Calculated properties

Ga1 O3 Sc1(001) slab [Pnma], 5.0 Å thin film | LDA | conduction band minimum below the vacuum level 4.1 eV